According to HSE, the (111) surface of Mg2C (space group Fm-3m) (15.7 Å film) has an electron affinity of 1.80 eV.
At the r2SCAN+rVV10 level, the (010) surface of Mg2Nb2O7 (space group C2/m) (13.1 Å film) shows an electron affinity of 3.29 eV.
At the r²SCAN level, the SrB2C2 (100) surface (space group P4/mbm) (thickness t = 5.4 Å) shows an electron affinity of 2.58 eV.
According to LDA, the CsCl-type KF (110) surface (thickness t = 13.5 Å) has an electron affinity of 0.91 eV.
According to sX-LDA, a (101) film of BaCaAsF (about 8 Å thick (on the ordered crystal's own axes), with Zn for the outermost Ca) has an electron affinity of 3.15 eV.
According to LDA, the (010) surface of Ca2ScSbO6 (space group P21/c) (11.3 Å film) has an electron affinity of 3.96 eV.
At the SOGGA level, a 2D slab of MnS6F2 (space group C2/m) (2L) (remark: not the ground state) shows an electron affinity of 4.00 eV.
At the HSE level, the SnPb4SSe4 (100) surface (space group I4/m) (thickness t = 9.5 Å) shows an electron affinity of 3.40 eV.
According to HSE06@PBE, the MgS2 (11-20) surface (space group R-3m) (thickness t = 5.9 Å) has an electron affinity of 3.37 eV.
According to rev-vdW-DF2, the (100) surface of Sr2HfS4 (space group Pbam) (7.3 Å film) has an electron affinity of 3.82 eV.
At the PBEsol+D3(BJ) level, a 2D slab of CdSbO2F (space group P21/m) (2L) shows an electron affinity of 4.15 eV.
At the r²SCAN level, a slab model of the (010) surface of PtCs4O4 (roughly 13 angstroms thick, using the ordered phase's crystallographic axes, outermost oxygen atoms replaced by sulfur) shows an electron affinity of 3.68 eV.